First-principles data

When a Ga atom (bonded to 5 O; to 6 O without the defect; 2.36 Å from the defect) at an O vacancy holding two H (charge +2; as one H on metal and a hydroxyl; the missing O was bonded to 2 Ga and 1 Zn; nearest metals Ga at 1.7 Å, Zn at 2.1 Å, Ga at 2.9 Å, Ga at 3.1 Å and Zn at 3.3 Å) in amorphous In-Ga-Zn oxide (In:Ga:Zn = 1:2:1) is calculated with LAK on r2SCAN geometries (remark: such values missed their lab check; a learned potential made the glass; includes a lasting rearrangement of the glass), the ⁷¹Ga C_Q is 8.4 MHz.
When the reaction N-H* + SiH3(NiPr2) → N-SiH3* + HNiPr2 (first ligand exchange) on aminated monoclinic HfO2(001), with 3.8 bridging NH2 and 3.8 bridging OH per nm² (lateral cell size 1.06 nm²) is calculated with HSE06-D3(BJ)//r2SCAN+rVV10, the vacuum-referenced LUMO level of the slab after the step and desorption of any gaseous product is -1.94 eV.
We ran r2SCAN on HSE06 geometries on a complex of the boron vacancy and an oxygen substitutional on nitrogen in hexagonal boron nitride (at the measured lattice, charge -1, spin 1/2, about C2v symmetry, nucleus: B with 3 N at 1.43 to 1.45 Å, 3.77 Å from the atom with the most spin, mean of 2 alike) (remark: in a test radical the isotropic part was over 25% off the all-electron value) and found that its ¹¹B Fermi contact term A_iso is 2.18 MHz and its axial part b of the boron-11 hyperfine tensor (where A∥ = a + 2b) is 0.57 MHz.
When cubic ruthenium monosilicide (space group Pm-3m) (relaxed [111] tensile loading at a fixed hydrostatic pressure of 4 GPa, with the pressurized crystal as the stress and strain reference) is calculated with RPBE (remark: not checked against measurements; in r2SCAN an instability sets in before the peak), the ideal tensile strength (ITS, first local maximum in true stress) is 20.5 GPa and the engineering strain corresponding to the ideal tensile strength is 27.5 %.
We ran HSE06 hybrid DFT on a complex of a scandium substitutional on gallium and a boron substitutional on gallium in wurtzite gallium nitride (charge +1, spin 1/2, about Cs symmetry, nucleus: Ga with 4 N at 1.92 to 1.96 Å, 1.96 Å from the atom with the most spin) (remark: the isotropic part lacks core polarization) and found that its isotropic hyperfine parameter a(⁶⁹Ga) is -91.7 MHz and its anisotropic part (A∥ − a_iso)/2 of the ⁶⁹Ga hyperfine interaction is 2.96 MHz.
When an In atom (bonded to 5 O; 4.00 Å from the defect) at an O vacancy holding two H (charge +2; as one H on metal and a hydroxyl; the missing O was bonded to 3 In and 1 Ga; nearest metals In at 2.1 Å, Ga at 2.2 Å, In at 2.2 Å, In at 2.5 Å and In at 3.4 Å) in indium gallium oxide (amorphous, 3 In per 1 Ga) is calculated with r2SCAN meta-GGA (remark: such values missed their lab check, which had only other elements; a learned potential made the glass), the C_Q(¹¹⁵In) is 294 MHz and the electric field gradient asymmetry parameter is 0.32.
When a complex of a tantalum substitutional on tin and a gallium substitutional on tin in tetragonal rutile tin dioxide (charge +1, spin 1/2, about Cs symmetry, nucleus: Sn with 6 O at 2.03 to 2.21 Å, 2.21 Å from the atom with the most spin) is calculated with HSE06 hybrid DFT (remark: the isotropic part lacks core polarization), the isotropic component of the tin-119 hyperfine tensor is 99.2 MHz and the anisotropic ¹¹⁹Sn hyperfine coupling constant b (A∥ = a + 2b) is 5.94 MHz.
When an ordered monolayer of the carboxylic acid C13H26O2 (R-COOH → RCOO* + ½ H2, R = dodecyl) on unmodified platinum (111) (Γ = 4.28 molecules nm⁻², 2/cell) is calculated with BEEF-vdW on rev-vdW-DF2 geometries (remark: this kind of calculation missed its lab check; such changes were mostly too negative), the work-function modification Δϕ due to the coating is -1.91 eV.
We ran r2SCAN-D4/SMD//B3LYP-D4 with 12 explicit outer waters on the aqueous half-reaction [Ni(H2O2)(O2)(H2O)4]⁺ + e⁻ ⇌ [Ni(HO2)2(H2O)4] (ligand, in any protonation state: peroxide) (remark: the method's mean absolute error on like measurements is 0.30 V; a ligand is largely a radical, so the oxidation state is only formal) and found that its standard potential E° vs. SHE is 0.60 V.
We ran r2SCAN ΔSCF on HSE06 geometries on an O atom (bonded to 2 Si at 1.61 to 1.65 Å with an angle of 138°; 4.7 Å from the defect's centre; 1.0 Å into the amorphous SiO2 from the Si0.75Ge0.25/SiO2 interface at the channel's upper face) at an O vacancy with added 2 F (charge 0; 0.2 Å into the Si0.75Ge0.25 from the Si0.75Ge0.25/SiO2 interface at the channel's upper face) in a stack of HfO2/SiO2/Si0.75Ge0.25(001) (channel strained to Si) (remark: atoms' shifts narrowly missed their lab check; one small model of the interface; the alloy is an ordered stand-in) and found that its ΔBE of O 1s (reference: mean line inside the a-SiO2 on top of the channel, defect absent) is -0.85 eV.
We ran RPBE on rescaled r2SCAN geometries on an added carbon atom in amorphous Ta4N5 (single model, ground-state site, Ta neighbours (2.11, 2.19, 2.19, 2.27, 2.27 Å), ZPE not included) (remark: not checked against measurements; a most stable site has a host atom moved to another place, and a lower one may have been missed; a learned potential made the glass) and found that its per-atom solution energy at the ground-state site, relative to diamond is -0.49 eV.
We ran RPBE on rescaled r2SCAN geometries on a free-standing 0.44 nm diameter [110] nanowire of cubic AlMo3 (space group Pm-3n) (7 atoms/cell, cell formula Al2Mo5) (remark: not checked against measurements) and found that its E − E_bulk per atom (0 K, μ of excess atoms set to that of metallic Al) is 2.178 eV per atom and its excess energy per unit nominal surface area at 0 K with metallic aluminum as the reference for surplus atoms is 2.49 J/m2.
We ran RPBE on rescaled r2SCAN geometries on the Mo-N pair (Mo on Ru's site and interstitial N) in Ru (space group P63/mmc) (96-site supercell, 3.63 Å apart, sharing 2 host neighbours, N beside 6 Ru) (remark: not checked against measurements; may not be converged with the k-mesh) and found that its binding energy Eb (positive values indicate an attractive interaction) is 0.027 eV.
When a rhenium substitutional on titanium in rutile (titanium dioxide) (charge 0, spin 3/2, about D2h symmetry, nucleus: O with 2 Ti at 1.95 Å and 1 Re at 2.00 Å, 2.0 Å from the atom with the most spin, mean of 4 alike) is calculated with r2SCAN on HSE06 geometries (remark: in a test radical the isotropic part was over 25% off the all-electron value), the isotropic hyperfine parameter a for ¹⁷O is -2.99 MHz and the anisotropic ¹⁷O hyperfine coupling constant b (A∥ = a + 2b) is 1.97 MHz.
We ran LC-ωPBE-D3(BJ)/SMD//B3LYP-D4 on scission of the In-O linkage in In(OH)2(H2O)-OSn(OH)3, a cluster model for an oxide containing In, Ga, Zn or Sn such as IGZO or ITO, by the HF2⁻ anion in water (3 additional explicit water molecules, 1 M etchant, pathway in which the metal first binds the incoming group) (remark: this method missed its lab check; the metal has fewer neighbors than in many solids, so may react far more easily than its film; the metal may hold too few waters; ωB97M-V's barriers on metals are below measured ones; forms with a further bridge, which can be much lower, were left out) and found that its activation free energy at 25 °C (largest rise from the reactants or any earlier minimum) is 52.8 kJ mol⁻¹ and its log10 of the Eyring rate constant per bond (s⁻¹) at 25 °C and 1 M etchant is 3.5.
We ran HISS on interstitial oxygen near the interfaces of SiO2 with the two polar faces of Al0.25Ga0.75N (5.7 Å into the amorphous SiO2 from interface 2, the N face, (000-1), of Al0.25Ga0.75N against SiO2, bonded to 1 O + 1 Si at charge +1, bonded to 1 Ga + 1 Si at charge -2) (remark: one site in one model; includes a wider rearrangement of the stack; the defect moves or rebonds away from this site; not converged with the cell's size; its depth differs with its charge; the same calculation in HSE06 missed its lab check) and found that its thermodynamic charge transition level ε(0/-2) referenced to the Al0.25Ga0.75N valence band maximum is 2.81 eV.
We ran DFT (PBEsol) on perovskite SrZrO3 with 2 Hf for Zr in 8 formula units (one quasi-random cell, stress-free, space group P21/m, pseudocubic axes a ≤ b ≤ c, single domain at 0 K and fixed strain) (remark: the same calculation in r2SCAN+rVV10 missed its lab check; its force constants are noisier than usual) and found that its orientationally averaged static dielectric constant is 35.9, its static k-value in the a direction is 37.4, its b-axis static k value is 34.9 and its c-axis static dielectric constant is 35.4.
We ran HSE06 hybrid DFT on Co on Si's site in Si2N2O (space group Cmc21) (charge -1, spin 2, about C1 symmetry, nucleus: O with 1 Si at 1.59 Å and 1 Co at 1.79 Å, 1.79 Å from the atom with the most spin) and found that its isotropic hyperfine parameter a for ¹⁷O is -20.1 MHz, its anisotropic ¹⁷O hyperfine coupling constant b (A∥ = a + 2b) is -2.80 MHz, its ¹⁷O quadrupolar coupling constant CQ is -3.22 MHz, its asymmetry parameter η is 0.33, its spin density integrated over the atom's Voronoi cell is 0.187 electrons and its atomic s spin population ρs (PAW sphere) is 0.010 electrons.
We ran PBEsol on HSE06 geometries on a complex of a silicon substitutional on germanium and an aluminum substitutional on germanium in α-quartz germanium dioxide (space group P3121) (charge +1, spin 1, about C1 symmetry, nucleus: Si with 4 O at 1.60 to 1.70 Å, part of the defect, 4.53 Å from the atom with the most spin) (remark: the isotropic part lacks core polarization) and found that its ²⁹Si isotropic hf coupling (Axx + Ayy + Azz)/3 is 11.5 MHz and its anisotropic ²⁹Si hyperfine constant b (A∥ = a + 2b) is -0.22 MHz.
We ran ωB97M-V/SMD//B3LYP-D4 on the aqueous reaction SiF3(SiH2PH2) + H2O → SiF3(OH) + SiH3(PH2) (undissociated molecules at 1 mol/L in pure water, no explicit solvent) (remark: checked against only a few measurements) and found that its reaction Gibbs energy ΔrG at 25 °C is -118.3 kJ mol⁻¹ and its Eel(products) − Eel(reactants) is -99.5 kJ mol⁻¹.
When Y on Al's site next to a vacancy of O in α-Al2O3 (space group R-3c) (charge +2, atom: O with 3 Al at 1.78 to 1.94 Å and 1 Y at 2.18 Å, 1.8 Å from the defect) is calculated with r2SCAN meta-GGA, the ground-state Bader charge of O is -1.61 e and the defect-induced change in the Bader charge on oxygen is 0.06 e.
We ran r2SCAN meta-GGA on an O atom (neighbours Ga at 1.90 Å (which has 5 O), Zn at 1.91 Å (3 O), Zn at 2.08 Å (5 O), In at 2.63 Å (7 O); 2.97 Å from the defect) at interstitial H (charge -1; as H on metal; nearest metals Zn at 1.6 Å, Zn at 1.8 Å, Ga at 2.5 Å, Zn at 3.1 Å and In at 3.2 Å) in amorphous In-Ga-Zn-O (In:Ga:Zn = 1:3:6) (remark: not checked against measurements; a learned potential made the glass; usually not the lowest form at this charge; without the cell's charged background, about 0.2 eV higher per unit of positive charge; with the core hole its sign may differ) and found that its initial-state O 1s core-level binding energy shift relative to the O average in the defect-free film is -0.62 eV and its ΔEB(O 1s, initial state) with respect to the same site in the defect-free cell is -0.24 eV.
When the As-N pair (As on Si's site and N off-centre on a vacant Ni site) in orthorhombic nickel monosilicide (space group Pnma) (isostructural with MnP, 96 sites per supercell, pair at 4.15 Å with a nominal site separation of 3.48 Å, coordination shells sharing no host atoms, 3 silicon and 1 nickel atoms around the nitrogen) is calculated with r2SCAN meta-GGA (remark: not checked against measurements; may include binding to the vacancy beside N; the interaction reaches far, so further shells and periodic images may matter), the binding energy Eb (positive values indicate an attractive interaction) is -0.091 eV.
We ran DFT (PBEsol) on the band of the symmetric C-H stretch of CH3 bonded to Si (3 modes per cell) at the reacting site before the step O-SiMe3* + [AlMe2(OiPr)]2 → O-Al2Me3(OiPr)2* + SiMe4 (earlier: SiMe3(NMe2) binds at O-H and loses NMe2 as HNMe2) on α-cristobalite SiO2(101) surface with 4.9 single silanol groups per nm² (A_cell = 1.6 nm²) and found that its average interatomic distance in the bonds that stretch is 1.104 Å.
We ran TASK on near-interface Hf_Si in SiO2/4H-SiC (polar faces) (2.5 Å into the amorphous SiO2 from interface 2, the C face, (000-1), of 4H-SiC against SiO2, at a site bonded to 1 C + 3 O) (remark: one site in one model; a metastable level in HSE06; includes a wider rearrangement of the stack; its rebonding leaves an atom further out short of a bond; the same calculation in HSE06 missed its lab check) and found that its Et − Ev (+1/0), 4H-SiC is 1.31 eV and its Et − Ev (0/-1), 4H-SiC is 0.64 eV.
We ran HSE06 on r2SCAN geometries on a Ga atom (bonded to 5 O; 3.53 Å from the defect) at an O vacancy holding two H (charge +2; as one H on metal and a hydroxyl; the missing O was bonded to 1 Ga and 3 Zn; nearest metals Zn at 1.8 Å, Zn at 1.9 Å, Ga at 2.2 Å, Zn at 2.9 Å and Ga at 3.3 Å) in amorphous In-Ga-Zn-O (In:Ga:Zn = 1:3:2) (remark: such values missed their lab check; a learned potential made the glass) and found that its ⁷¹Ga C_Q is 16.4 MHz.
We ran HISS on the oxygen vacancy in zircon-type ZrSiO4 (net magnetization 0 μB (q = +2), 1 μB (q = +1)) (remark: one charge is never the lowest (negative U); other motions may carry the capture; one vibration describes it poorly; such barriers missed their lab check, and real ones can be far lower) and found that its nonradiative electron capture barrier in the Marcus approximation, charge state +2 before capture is 0.05 eV.
When the reaction Ti(N(CH3)2)3* → Ti(N(CH3)2)2* + N(CH3)2* on Si/Ti-terminated C54-TiSi2(131) (axes a < b < c) is calculated with optB88-vdW//rev-vdW-DF2 (remark: the same calculation in rev-vdW-DF2 missed its lab check), the activation energy from the adsorbed reactant is 1.05 eV.
When diffusion of interstitial tantalum in orthorhombic iridium monosilicide (space group Pnma) (cell setting with b < a < c) is calculated with PBEsol on r2SCAN geometries (remark: not checked against measurements), the diffusion barrier along [010] is 1.57 eV, the in-plane migration barrier, (100) plane is 1.95 eV, the activation energy for migration in three dimensions is 1.95 eV, the dissolution energy of Ta at the rate-limiting saddle point (reference: bulk tantalum) is 3.96 eV, the E_int − E_min, with E_int for the true interstitial and E_min for the lowest-energy form, on a host site is 1.08 eV and the migration barrier for purely interstitial diffusion, without occupying a host lattice site is 0.81 eV.
When the dissociation step *Hf(HF)NF → *HfNF + *HF on the (100) facet of HfN terminated by both Hf and N is calculated with r2SCAN+rVV10//rev-vdW-DF2 (remark: the same calculation in rev-vdW-DF2 missed its lab check; freeing the products takes more than this barrier; a reactant or product has no intact minimum), the activation energy from the adsorbed reactant is 0.43 eV.
We ran r2SCAN+rVV10 on the reaction Cu* + Cl* + HNMe2(g) → Cu vacancy + Cu(NMe2)(g) + HCl(g) at a top Cu atom (originally bonded to 3 Cl) on (110)-oriented CuCl surface (A = 1.60 nm² per surface cell) (remark: this method missed its lab check on which materials etch; the whole slab distorted, so it may not be the real surface) and found that its ΔE_rxn per atom removed (overall reaction) is 4.44 eV.
When a complex of the nitrogen vacancy and a calcium substitutional on aluminum in 2H-aluminum nitride (charge -1, spin 1/2, about C1 symmetry, nucleus: Ca with 4 N at 2.20 to 2.95 Å, part of the defect, 2.94 Å from the atom with the most spin) is calculated with DD-PBE0 on HSE06 geometries, the calcium-43 NQCC is 1.44 MHz and the spin density integrated over the atom's Voronoi cell is 0.138 electrons.